{"formula": "Mo", "sg": "Im-3m", "case": "interstitial N", "xc": "PBEsol + defect scattering theory", "dρ_0/dc (c → 0) [μΩ cm per at.%]": 5.69}
{"formula": "gaseous Mg(triaz)2", "case": "triaz: 1,3-diisopropyltriazenido", "xc": "PBE0-D3(BJ)", "d_Mg-N (central atom-ligand bond) [Å]": 2.059, "q(Mg) of the central atom, IAO [e]": 1.45, "q(Mg) of the central atom from Bader analysis [e]": 1.71}
{"formula": "a-InGaZnO₄ (cooling rate 3 K/ps)", "case": "O atom (bonded to 2 Ga and 1 Zn; 3.49 Å from the defect) at interstitial H (charge +1; as a hydroxyl; nearest metals In at 2.3 Å, Zn at 2.4 Å, Zn at 2.4 Å, Ga at 2.7 Å and In at 2.8 Å)", "xc": "HSE06 on r2SCAN geometries", "remark": "such values missed their lab check; a learned potential made the glass; includes a lasting rearrangement of the glass", "¹⁷O quadrupolar coupling constant C_Q [MHz]": 4.83}
{"formula": "AlRu", "sg": "Pm3̄m, No. 221", "case": "Ga occupying the Al site at the (110) glide plane, sheared to the top of the [001] slip barrier,", "xc": "r2SCAN", "remark": "this method probably overstates the magnetism", "Bader charge of Ga at the site nearest the fault plane [e]": 0.35, "nearest-neighbour distance of Ga at the site closest to the fault plane [Å]": 2.438, "Bader charge on Ga in the bulk-like region far from the fault [e]": 0.45, "nearest-neighbor distance of Ga far from the fault [Å]": 2.575}